intermetallic Mg3AuZn2 (No. 65), Mössbauer hyperfine parameters of 197Au
functional: r2SCAN
quadrupole splitting (Au): 0.27 mm/s
field gradient Vzz (Au): 2.49 ×10²¹ V/m²
field gradient's asymmetry (Au): 0.50

MnTeO2 (No. 166)
functional: r2SCAN
Curie Weiss temperature: 4.4 K